gaseous HfCl3(O2CH)⁺ (doublet, cation of: trichloro(formato)hafnium) was studied in ωB97X-D3(BJ), where its shortest Hf-Cl distance (center to ligand) equals 2.268 Å, its longest Hf-Cl distance (center to ligand) equals 2.425 Å, its Hf-O distance (center to ligand) equals 2.110 Å, its smallest Cl-Hf-Cl angle equals 66 degrees, its largest Cl-Hf-Cl angle equals 114 degrees and its smallest Cl-Hf-O angle equals 98 degrees.
An O atom (in CHO2; bonded to C; accepting an H bond from O) of reacted HCOOH (split into CHO2 (on Si) and H (on O)) on amorphous SiO2 after drying, with 1.4 free OH/nm² and exposed, strained Si centers (coverage 0.69 per nm²) was studied in PBEsol ΔSCF on r²SCAN+rVV10 geometries (remark: its lab check passed, but had no case like this; one small patch, and a learned potential made the glass; the surface is metastable, as it has a lower form; other products may be lower), where its core-level O 1s binding energy (from the vacuum level of the adsorbate-free surface, calibrated to one measured line) equals 538.81 eV and its core-level O 1s binding-energy shift (relative to the substrate's own line) equals 0.64 eV.
tungsten at the Σ9 (221)[1-10] symmetric tilt grain boundary in fcc rhodium (substituting on the most open Rh site, one solute atom per 0.87 nm²) was studied in r²SCAN (remark: this method missed its lab check), where its segregation energy from a substitutional site in bulk Rh (negative if bound) equals 0.19 eV.
A free-standing 0.81 nm diameter [100] nanowire of NbAs [I41md] (10 atoms per repeat, as Nb5As5) was studied in r²SCAN, where its density of states at the Fermi level equals 0.271 states/(eV atom).
Within ωB97X-D3(BJ), gaseous SnFCl3⁺ (doublet, cation of: trichlorofluorotin) is found to have a Hirshfeld charge on the Sn atom of 0.83 e, a Hirshfeld charge on the F atom of -0.20 e, a least positive Hirshfeld charge on one Cl atom of 0.04 e, a most positive Hirshfeld charge on one Cl atom of 0.16 e, a Hirshfeld spin population on the Sn atom of 0.01 and a Hirshfeld spin population on the F atom of 0.00.
Within HSE06 on r²SCAN geometries, an In atom (bonded to 5 O; 3.75 Å from the defect) at an O vacancy (charge +2; the missing O was bonded to 1 In and 4 Zn; nearest metals Zn at 2.0 Å, Zn at 2.0 Å, In at 2.3 Å, Zn at 2.8 Å and Zn at 2.9 Å) in a-In-Zn-O (cation ratio In:Zn = 1:3) (remark: such values missed their lab check, which had only other elements; a learned potential made the glass) is found to have a quadrupole coupling C_Q of ¹¹⁵In of -187 MHz.
Within r²SCAN-D4//PBE0-D3(BJ), the gas-phase reaction Mo2Br8 → 2 MoBr4 (remark: not checked against measurements; a ground state's spin is unsure) is found to have a dissociation enthalpy at 298 K of 29.1 kJ/mol.
RuAl (CsCl prototype), Σ5 (310)[001] symmetric tilt GB, Cl on Ru site (substituting on the most open Ru site, one solute atom per 0.84 nm²) was studied in r²SCAN (remark: not checked against measurements), where its segregation energy from a substitutional site in bulk RuAl (negative if bound) equals -1.83 eV.
Substitutional Mg on the Ru site at the maximum of the generalized stacking fault energy (GSFE) curve for 1/3[1-100] slip on the (0001) plane in ruthenium [P6_3/mmc] was studied in RPBE on r²SCAN geometries (remark: not checked against measurements; the reference site may not be converged), where its segregation energy (on the site nearest the fault plane, negative if bound) equals -0.656 eV.
Within LDA, BaTiO3 perovskite (2 Y_Ti + 1 O vacancy per 8 f.u.) (lowest arrangement found, stress-free, space group P1, pseudocubic axes a ≤ b ≤ c, single domain at 0 K and fixed strain) (remark: the same calculation in r2SCAN+rVV10 missed its lab check) is found to have a permittivity between fields of ±1 MV/cm (along c) of 29.0, a polarization induced by 1 MV/cm (along c, in the stiffer sense) of 2.38 μC/cm², an energy density stored at 1 MV/cm (along c, in the stiffer sense) of 1.18 J/cm³, a polarization induced by 1 MV/cm (along c, in the softer sense) of 2.57 μC/cm² and an energy density stored at 1 MV/cm (along c, in the softer sense) of 1.31 J/cm³.
Within LC-ωPBE-D3(BJ)/SMD//B3LYP-D4, Si–Si bond cleavage in the silicon cluster model SiH3-SiH3 by NH3 in water (3 further explicit waters, etchant at 1 mol/L, direct path with no adduct) (remark: this method missed its lab check) is found to have a Gibbs energy of the reactant complex relative to the separated reactants (25 °C) of 28.3 kJ/mol, a Gibbs energy of the intermediate relative to the separated reactants (with the bond broken and a new group on the center, 25 °C) of 144.9 kJ/mol, a Gibbs energy of the second transition state relative to the separated reactants (2 H transfers, 25 °C) of 153.0 kJ/mol and a Gibbs energy of the product complex relative to the separated reactants (25 °C) of -31.9 kJ/mol.
the F-loss channel forming PtO⁻ in DEA to gaseous PtOF was studied in r²SCAN-D4//ωB97X-D3(BJ) (remark: not checked against measurements; a ground state's spin is unsure), where its thermochemical threshold energy at 0 K equals 1.83 eV.